{"compound": "TiTeSe4O12", "space_group": "P-1", "method": "DFT-LDA", "remark": "doubtful: it includes the strain energy of another functional's geometry", "ΔH_mix relative to TeSe2O6 (P21/c) and TiSe2O6 (P21/c) [meV per atom]": 0.039}